* wurtzite GaN in P6<sub>3</sub>mc, hexagonal, substitutional B impurity at the Ga site adjacent to a substitutional Mn impurity at the Ga site, charge +2, spin 1, about Cs symmetry, nucleus: Ga with 4 N at 1.94 to 2.02 Å, 3.18 Å from the atom with the most spin, mean of 2 alike: r2SCAN on HSE06 geometries (remark: the isotropic part lacks core polarization; in a test radical the isotropic part was over 25% off the all-electron value) ⁶⁹Ga isotropic hyperfine coupling 26.3 MHz, anisotropic part (A∥ − a<sub>iso</sub>)/2 of the ⁶⁹Ga hyperfine interaction 1.80 MHz